- CaEuAl8 (Cmmm), on the lattice of SrEuAl8: PBE net moment 0.7 μB/atom
- Mn2FeCoNi12 (No. 139): PBEsol net moment 1.1 μB/atom